Computed values

crystal	symmetry	functional	net magnetic moment μ [μB per atom]
CaWN2	P6_3/mmc	r2SCAN meta-GGA	0.00
monoclinic AlNbO4	-	r2SCAN meta-GGA	0.00